S2 Se1 Tl6 (space group P31m); r2SCAN+rVV10; elastic constant (C11): 40.3 GPa; elastic constant (C12): 14.1 GPa; elastic constant (C13): 17.4 GPa; elastic constant (C33): 27.6 GPa; elastic constant (C44): 12.9 GPa; elastic constant (C15): 7.2 GPa
Ca1 O4 Pd2 (space group I41/a); DFT-r2SCAN; elastic constant (C11): 128 GPa; elastic constant (C12): 89.8 GPa; elastic constant (C13): 76.0 GPa; elastic constant (C33): 258 GPa; elastic constant (C44): 54.9 GPa; elastic constant (C66): 45.6 GPa
Ga4 O9 Sb2 (space group Pbam); DFT-r2SCAN; elastic constant (C44): 72.6 GPa; elastic constant (C55): 54.1 GPa; elastic constant (C66): 75.4 GPa
Cr2PdPt6 (space group C2/m); DFT-r2SCAN; elastic constant (C44): 118 GPa; elastic constant (C55): 94.2 GPa; elastic constant (C66): 111 GPa; elastic constant (C15): 1.3 GPa; elastic constant (C25): -0.3 GPa; elastic constant (C35): 9.3 GPa
C9H16O4 (space group P-1); r2SCAN+rVV10; elastic constant (C11): 21.6 GPa; elastic constant (C12): 11.4 GPa; elastic constant (C13): 15.6 GPa; elastic constant (C22): 18.0 GPa; elastic constant (C23): 12.7 GPa; elastic constant (C33): 29.4 GPa
Fe1 Mg7 O16 Si4 (space group P-1); r2SCAN+U; elastic constant (C45): -0.5 GPa; elastic constant (C46): -0.1 GPa; elastic constant (C56): -2.5 GPa
Mg3 Pd2 Sr4 (space group C2/m); DFT-r2SCAN; elastic constant (C44): 15.2 GPa; elastic constant (C55): 11.0 GPa; elastic constant (C66): 20.1 GPa; elastic constant (C15): -2.5 GPa; elastic constant (C25): -3.0 GPa; elastic constant (C35): 4.1 GPa
La2RuZn2 (space group C2/m); DFT-r2SCAN; elastic constant (C44): 18.0 GPa; elastic constant (C55): 22.7 GPa; elastic constant (C66): 7.8 GPa; elastic constant (C15): 3.1 GPa; elastic constant (C25): 2.7 GPa; elastic constant (C35): 10.2 GPa